Task: estimate the r2SCAN meta-GGA result for LiCd2 [Immm].
Answer: volumetric mass density 6.74 g/cm^3, decomposition energy (negative if stable) 12 meV/atom, cohesion energy 1.45 eV/atom and density of states at the Fermi level 0.26 per eV per atom

Q: What does r2SCAN meta-GGA give for Li2BaW2O8 (lithium barium tungsten oxide) [P21/c]?
A: The cell volume per atom is 16.6 Å^3/atom.

Q: What does GGA-PBEsol give for the (001) face of intermetallic ScTi2Ru3 [P4/mmm]?
A: The surface energy γ is 2.51 J m⁻².

Q: What does HSE06 hybrid DFT give for AlRhO3 (aluminum rhodium oxide) [R3m]?
A: The computed Eg is 3.83 eV.

Task: estimate the r2SCAN meta-GGA result for Ca4DyO5 (calcium dysprosium oxide) [P63/mmc] (remark: 4f levels left out).
Answer: computed Eg 0.81 eV

Task: estimate the r2SCAN meta-GGA result for intermetallic NiCuAl3 [Cmcm].
Answer: formation enthalpy -0.43 eV/atom

Q: What does r²SCAN+rVV10 give for NiSeS [P3m1]?
A: The net magnetization is 0.00 μB/atom.

Q: What does r2SCAN meta-GGA give for CuZnAuSiTe4 [I-4]?
A: The volumetric mass density is 6.43 g/cm^3, the decomposition energy (negative if stable) is 53 meV/atom and the cohesion energy is 3.00 eV/atom.

Task: estimate the r2SCAN meta-GGA result for Sr3NdO4 [Pm-3m].
Answer: variation of reflectance R with polarisation at 633 nm 0 points, imaginary part of the interband dielectric function averaged over 800–2500 nm 0.3, mean absorption cross section per unit volume of a small sphere in water at wavelengths from 700 to 1350 nm 42.0 μm² per μm³ and mean absorption cross section per unit volume of a small sphere in water at wavelengths from 400 to 700 nm 11.1 μm² per μm³

Q: What does r²SCAN+U give for the (100) face of NiPtO3 (nickel platinum oxide) [Pna21]?
A: The surface energy γ is 1.97 J m⁻².

Q: What does r²SCAN+rVV10 give for MgRh2Se4 (magnesium rhodium selenide) [Fd-3m]?
A: The cell volume per atom is 21.2 Å^3/atom.

Q: What does r²SCAN+rVV10 give for Au2SbAsTe2 [P1]?
A: The volumetric mass density is 8.89 g/cm^3, the decomposition energy (negative if stable) is 18 meV/atom, the cohesion energy is 3.15 eV/atom and the density of states at the Fermi level is 0.18 per eV per atom.

Q: What does HSE06 hybrid DFT give for ScTi4Ni4CuSn5 [R3m]?
A: The net magnetization is 0.00 μB/atom.

Q: What does HSE06 with spin-orbit coupling where it matters, at 300 K give for PtGeIrAsS2 [Pca21]?
A: The electron density-of-states effective mass (HSE06) is 1.55 m₀.

Q: What does r2SCAN meta-GGA give for Be2Si2C3 [I-4m2]?
A: The cell volume per atom is 8.8 Å^3/atom.

Q: What does HSE06 hybrid DFT give for Pt2IrTeSe5 [Pm]?
A: The computed smallest direct gap is 0.99 eV.

Q: What does r2SCAN meta-GGA give for BaGeSi [P21/m]?
A: The ε∞ (r2SCAN) is 10.90.

Task: estimate the r²SCAN+rVV10 result for the (11-23) face of Hf3Mo4S14 (hafnium molybdenum sulfide) [P312].
Answer: surface energy γ 1.04 J m⁻²

Q: What does r²SCAN+U+rVV10 give for RbKFe2Si2O8 [P21]?
A: The volumetric mass density is 3.30 g/cm^3.

Task: estimate the r2SCAN meta-GGA result for the (11-21) face of C40 TiSi2.
Answer: WF 4.12 eV
In experiments on TiSi2 (Fddd), the work function is 3.95 eV.

Task: estimate the r2SCAN meta-GGA result for intermetallic HfNb4Mo [Pmma].
Answer: G-modulus 30 GPa and tensile modulus 84 GPa

Task: estimate the the Boltzmann equation for a metal (on r²SCAN's electron-phonon coupling, with PBEsol's spin-orbit correction) result for TiWSi4 (titanium tungsten silicide) [P4/mmm] (spin-orbit: if heavy).
Answer: ρph(300 K) from r2SCAN with any SOC correction 18.06 micro-ohm cm, lowest principal value of ρe-ph at 300 K from r2SCAN with any correction for spin-orbit interaction 16.15 micro-ohm cm, maximum-to-minimum directional resistivity ratio from r2SCAN with any spin-orbit coupling correction 1.46, electron MFP at 300 K (r²SCAN, incl. SOC correction if any) 10.1 nm, Drude relaxation time at 300 K (r2SCAN, with any spin-orbit correction) 12.9 fs and r2SCAN resistivity of a square wire of width 8 nm at 300 K, including any spin-orbit correction 31.2 micro-ohm cm

Task: estimate the Meep, on r²SCAN result for BaReOs3Si4 (barium rhenium osmium silicide) [Pm].
Answer: image contrast of the mask's dense lines 96.7 % and mask-induced best-focus difference between two pitches 6.0 nm

Task: estimate the r²SCAN with spin-orbit coupling result for Ta3C2H [R3m].
Answer: average spin splitting at the Fermi level (r2SCAN) 60 meV